Li2MgPb3 (space group P4/mmm) (wavelength: 633, thickness: 10) was studied in DFT (PBEsol), where its least plasma energy over polarisations equals 8.50 eV, its ratio of the second-greatest to the greatest of the three principal plasma energies equals 1, its reflectance at 633 nm equals 93 %, its plasmonic quality −ε1/ε2 at 633 nm equals 5.69, its lightness L* equals 95 and its redness a* equals -7. Within r2SCAN meta-GGA, MgP (space group Fm-3m, No. 225) is found to have a least plasma energy over polarisations of 6.18 eV, a share of sunlight that a flat surface absorbs of 26 %, a plasmonic quality −ε1/ε2 at 532 nm of 2.27, a reflectance at 532 nm of 73 %, a transmittance of daylight through a film 10 nm thick of 73 % and a contrast of the reflectance between polarisations at 532 nm of 0 points. AuRbC4 (space group Fmmm, No. 69) was studied in r2SCAN+rVV10, where its least plasma energy over polarisations equals 0.80 eV, its share of sunlight that a flat surface absorbs equals 65 %, its plasmonic quality −ε1/ε2 at 1064 nm equals 3.99, its reflectance at 1064 nm equals 62 %, its transmittance of daylight through a film 10 nm thick equals 67 % and its contrast of the reflectance between polarisations at 1064 nm equals 81 points. Within r2SCAN meta-GGA, Zr6RuTe2 (space group P-62m) (wavelength: 633, thickness: 10) is found to have a least plasma energy over polarisations of 2.14 eV, a ratio of the second-greatest to the greatest of the three principal plasma energies of 0.40, a reflectance at 633 nm of 54 %, a plasmonic quality −ε1/ε2 at 633 nm of 0.00, a lightness L* of 79 and a redness a* of 0.00. Cd2Pt2Ba (space group I4/mmm, No. 139) (wavelength: 633, thickness: 10) was studied in DFT (PBEsol), where its least plasma energy over polarisations equals 4.13 eV, its ratio of the second-greatest to the greatest of the three principal plasma energies equals 0.84, its reflectance at 633 nm equals 53 %, its plasmonic quality −ε1/ε2 at 633 nm equals 0.00, its lightness L* equals 77 and its redness a* equals 1. K3AuC14 (space group P2) (wavelength: 633, thickness: 10) was studied in DFT (PBEsol), where its least plasma energy over polarisations equals 0.53 eV, its ratio of the second-greatest to the greatest of the three principal plasma energies equals 0.98, its width of the clear window above the lowest plasmon equals 0.60 eV, its reflectance at 633 nm equals 10 %, its plasmonic quality −ε1/ε2 at 633 nm equals 0.00 and its lightness L* equals 38. Within r2SCAN meta-GGA, Nb3AgS6 (space group P-62m, No. 189) is found to have a least plasma energy over polarisations of 1.18 eV, a share of sunlight that a flat surface absorbs of 70 %, a plasmonic quality −ε1/ε2 at 633 nm of 0.00, a reflectance at 633 nm of 27 % and a transmittance of daylight through a film 10 nm thick of 61 %. TcMo3 (space group Fm-3m, No. 225) (wavelength: 633, thickness: 10) was studied in r2SCAN meta-GGA, where its least plasma energy over polarisations equals 7.98 eV, its reflectance at 633 nm equals 48 %, its plasmonic quality −ε1/ε2 at 633 nm equals 0.00, its lightness L* equals 82, its redness a* equals -8 and its yellowness b* equals -4. Y3LuTe4 (space group Pm-3m, No. 221) was studied in r2SCAN meta-GGA, where its least plasma energy over polarisations equals 5.75 eV, its share of sunlight that a flat surface absorbs equals 41 %, its plasmonic quality −ε1/ε2 at 633 nm equals 0.90, its reflectance at 633 nm equals 52 % and its transmittance of daylight through a film 10 nm thick equals 76 %. Within r2SCAN+rVV10, BeTeCl2 (space group I-4m2) is found to have a least plasma energy over polarisations of 0.00 eV, a share of sunlight that a flat surface absorbs of 27 %, a plasmonic quality −ε1/ε2 at 1550 nm of 3.42, a reflectance at 1550 nm of 79 % and a contrast of the reflectance between polarisations at 1550 nm of 51 points. LiSrIn (space group Pnma) (wavelength: 300, thickness: 10) was studied in DFT (PBE), where its least plasma energy over polarisations equals 1.73 eV, its reflectance at 300 nm equals 51 %, its plasmonic quality −ε1/ε2 at 300 nm equals 0.83, its lightness L* equals 85, its redness a* equals 0.00 and its yellowness b* equals 4. Ta12HfO29 (space group I-4m2, No. 119) was studied in r2SCAN meta-GGA, where its least plasma energy over polarisations equals 0.05 eV, its share of sunlight that a flat surface absorbs equals 64 %, its plasmonic quality −ε1/ε2 at 633 nm equals 0.00, its reflectance at 633 nm equals 22 %, its transmittance of daylight through a film 10 nm thick equals 89 % and its contrast of the reflectance between polarisations at 633 nm equals 7 points.